Computed values

DLPNO-CCSD(T)/CBS//B3LYP-D4 plus ωB97M-V/SMD solvation run on cleavage of the Si-N bond in Si(NHSiH₃)₂F-NHSiH₃ (a Si3N4 model cluster) by aqueous F⁻, 3 extra explicit H2O, [etchant] = 1 M, associative pathway (remark: this method missed its lab check) finished: ΔG(separated reactants → adduct IM3) at 25 °C = 57.9 kJ/mol, free energy ΔG of the fourth reaction intermediate referenced to infinitely separated reactants (adduct, 25 °C) = 53.4 kJ/mol, ΔG_TS4 relative to the sum of the isolated reactants (Si-N scission, T = 25 °C) = 54.2 kJ/mol, relative Gibbs energy of the post-reaction complex (25 °C, separated reactants as zero) = -17.0 kJ/mol
LC-ωPBE-D3(BJ)/SMD//B3LYP-D4 run on aqueous cleavage of the Si-O bond of Si(OSi(OH)3)F2-OSi(OH)3 (a cluster model of SiO2) by F⁻, 3 extra explicit H2O, [etchant] = 1 M, associative pathway (remark: this method missed its lab check) finished: ΔG(separated reactants → adduct IM3) at 25 °C = 34.4 kJ/mol, free energy ΔG of the fourth reaction intermediate referenced to infinitely separated reactants (adduct, 25 °C) = 27.2 kJ/mol, ΔG of the fifth intermediate (adduct) vs. separated reactants at 25 °C = 28.9 kJ/mol, relative Gibbs energy of the post-reaction complex (25 °C, separated reactants as zero) = -3.5 kJ/mol
r²SCAN-D4/SMD//B3LYP-D4 run on HF₂⁻-induced splitting of Ge(SiH₃)F₂-SiH₃ (SiGe model cluster) at its Ge–Si bond under aqueous conditions, 3 extra explicit H2O, [etchant] = 1 M, associative pathway (remark: this method missed its lab check) finished: ΔG(separated reactants → adduct IM3) at 25 °C = 53.8 kJ/mol, ΔG_TS4 relative to the sum of the isolated reactants (Ge-Si scission, T = 25 °C) = 129.0 kJ/mol, Gibbs energy of the fourth intermediate relative to the separated reactants (with the bond broken and a new group on the center, 25 °C) = 119.8 kJ/mol, relative Gibbs energy of the post-reaction complex (25 °C, separated reactants as zero) = -30.6 kJ/mol
ωB97M-V/C-PCM//B3LYP-D4 run on Si(NH₂)F₂-NH₂ + HF reaction in water (Si–N bond breaking, silicon nitride cluster model), 3 extra explicit H2O, [etchant] = 1 M, associative pathway (remark: this method missed its lab check) finished: ΔG(separated reactants → adduct IM3) at 25 °C = -47.9 kJ/mol, G(TS4) − G(separated reactants) for Si–F bond formation at 25 °C = -18.2 kJ/mol, free energy ΔG of the fourth reaction intermediate referenced to infinitely separated reactants (adduct, 25 °C) = -108.9 kJ/mol, Gibbs free energy of the fifth transition state (Si–N bond cleavage) relative to the separated reactants at 25 °C = -59.1 kJ/mol, relative Gibbs energy of the post-reaction complex (25 °C, separated reactants as zero) = -76.0 kJ/mol
LC-ωPBE-D3(BJ)/SMD//B3LYP-D4 run on the aqueous cleavage of the Si-N bond of SiF3-N(SiH3)2 (a cluster model of silicon nitride) by H2PO4⁻, 3 further explicit waters, etchant at 1 mol/L, associative path (remark: this method missed its lab check) finished: ΔG(separated reactants → adduct IM3) at 25 °C = -6.9 kJ/mol, G_rel of the 4th TS (H transfer, 25 °C, zero at separated reactants) = -0.7 kJ/mol, free energy ΔG of the fourth reaction intermediate referenced to infinitely separated reactants (adduct, 25 °C) = -24.7 kJ/mol, ΔG of the fifth intermediate (adduct) vs. separated reactants at 25 °C = -31.1 kJ/mol, ΔG(TS6, Si–N cleavage) vs. separated reactants at 25 °C = -18.3 kJ/mol, relative Gibbs energy of the post-reaction complex (25 °C, separated reactants as zero) = -39.3 kJ/mol
PBE0-D3(BJ)/SMD//B3LYP-D4 run on the aqueous cleavage of the Ge-O bond of GeCl2(OH)-OGeH3 (a cluster model of GeO2) by F⁻, 3 further explicit waters, etchant at 1 mol/L, associative path (remark: this method missed its lab check) finished: ΔG(separated reactants → adduct IM3) at 25 °C = 13.3 kJ/mol, ΔG_TS4 relative to the sum of the isolated reactants (Ge-O scission, T = 25 °C) = 25.3 kJ/mol, relative Gibbs energy of the post-reaction complex (25 °C, separated reactants as zero) = 1.9 kJ/mol
ωB97M-V/SMD//B3LYP-D4 run on reaction of HF with Si(OSiH₃)F₂–OSiH₃ (model compound for SiO₂) that cleaves the Si–O linkage in aqueous solution, 6 extra explicit H2O, [etchant] = 1 M, associative pathway (remark: this method missed its lab check) finished: ΔG(separated reactants → adduct IM3) at 25 °C = 23.4 kJ/mol, ΔG_TS4 relative to the sum of the isolated reactants (Si-O scission, T = 25 °C) = 36.9 kJ/mol, relative Gibbs energy of the post-reaction complex (25 °C, separated reactants as zero) = 24.3 kJ/mol
ωB97M-V/SMD//B3LYP-D4 run on cleavage of the Si-N bond in Si(NH₂)₂F-NHSiH₃ (a Si3N4 model cluster) by aqueous F⁻, 3 extra explicit H2O, [etchant] = 1 M, associative pathway (remark: this method missed its lab check) finished: ΔG(separated reactants → adduct IM3) at 25 °C = 30.5 kJ/mol, G_rel of the 4th TS (H transfer, 25 °C, zero at separated reactants) = 50.5 kJ/mol, free energy ΔG of the fourth reaction intermediate referenced to infinitely separated reactants (adduct, 25 °C) = 49.6 kJ/mol, Gibbs free energy of the fifth transition state (Si–N bond cleavage) relative to the separated reactants at 25 °C = 60.4 kJ/mol, relative Gibbs energy of the post-reaction complex (25 °C, separated reactants as zero) = -11.6 kJ/mol